{"compound": "melt-quenched amorphous InGaZnO₄ (quench rate 3 K/ps)", "system": "In atom (bonded to 5 O; to 6 O without the defect; 2.99 Å from the defect) at an O vacancy (charge +2; the missing O was bonded to 1 In, 1 Ga and 2 Zn; nearest metals Zn at 1.8 Å, Zn at 1.8 Å, Ga at 2.7 Å, In at 3.0 Å and Zn at 3.0 Å)", "method": "HSE06 on r2SCAN geometries", "remark": "such values missed their lab check, which had only other elements; a learned potential made the glass; includes a lasting rearrangement of the glass", "nuclear quadrupole interaction constant C_Q(¹¹⁵In) [MHz]": -298}